With DFT (PBEsol), we obtain for K2Si2O5 (I41/a) (+2% biaxial strain in the (110) plane, other dimensions held) an average distance from each atom to its closest neighbor of 1.838 Å, a minimum first-shell distance around K of 2.604 Å and a d$_{max}$ from K to its first coordination shell of 2.661 Å. With DFT (PBEsol), we obtain for Co1 H1 Se2 (#63) (keeping the HFeSe2 lattice) an average distance from each atom to its closest neighbor of 2.049 Å and a mean bond length between the Co site and its 6 nearest neighbours of 2.355 Å. With PBE+D3(BJ), we obtain for Mo3ReS8 (P-6m2) (+2% biaxial strain in the (0001) plane, other dimensions held) an average distance from each atom to its closest neighbor of 2.408 Å, a minimum first-shell distance around S of 2.390 Å and a d$_{max}$ from S to its first coordination shell of 2.414 Å. Calculations on Mg4SnSiO8 (F-43m) (+3% biaxial strain in the (001) plane, other dimensions held) with DFT (PBE) yield an average distance from each atom to its closest neighbor of 1.910 Å, a minimum first-shell distance around Sn of 1.989 Å and a d$_{max}$ from Sn to its first coordination shell of 1.989 Å.